[PBE+D3(BJ)] β-BiI (space group C2/m), Br substituting for I (site 1 of 2), 1 in 12 (remark: doubtful): substitution energy = -0.2 eV
[vdW-DF] FeNiSb (space group R3m), gold dopant on a nickel site (Au_Ni), substitution level 1/8 (remark: doubtful: it includes the strain energy of another functional's geometry): substitution energy = 1.1 eV